r2SCAN+rVV10 gives LiZnBO3 (P-1) a frequency of the lowest-lying optical mode of 85 1/cm, a maximum zone-center phonon frequency with LO-TO splitting of 1420 1/cm and a summed width of the hyperbolic frequency windows of 606 1/cm.
r2SCAN gives hafnon (hafnium silicate) a high-frequency dielectric constant ε∞ of 3.70. Experiment gives HfSiO4 (phase not stated) an electronic permittivity of 3.8.
r2SCAN+rVV10 predicts that orthorhombic Ca₃Sn₂Ge₃ (Cmcm, No. 63) has a volume of 25.4 Å³ per atom.
PBEsol predicts that hexagonal Li₂CaSi₃ (P6/mmm, No. 191) has a volume of 16.1 Å³ per atom.
r2SCANh gives tetragonal LiAlSiS₄ (I4̄, No. 82) a computed lowest direct bandgap of 4.69 eV and a density of 2.13 g/cm3.
r2SCAN gives tetragonal PdBeH (P4/mmm, No. 123) a density of 7.35 g/cm3, a decomposition energy (negative if stable) of 373 meV per atom and a DOS(EF) of 0.26 per eV per atom.
PBEsol gives tetragonal Tc₂ZnSi₂ (I4/mmm, No. 139) a formation energy per atom of -0.41 eV per atom.
r2SCAN+rVV10 gives monoclinic Na₂Tl₂SiSe₄ (C2/c, No. 15) (remark: without LO-TO splitting) a highest optical phonon frequency at Γ of 424 1/cm.
r2SCAN predicts that K2MnP2 (Ibam) has a squared plasma energy (ħω_p)² of the majority spin channel less that of the minority channel of 4.5 eV².
r2SCAN+rVV10 gives KSr2TaO5 (Immm) a volume of 15.7 Å³ per atom.
r2SCAN+rVV10 predicts that tetragonal potassium tetrafluoroborate (I4̄2m, No. 121) has a computed lowest direct bandgap of 8.97 eV.
r2SCAN predicts that Ti2CN (P63/mmc) has a computed VBM–CBM gap of 0.00 eV.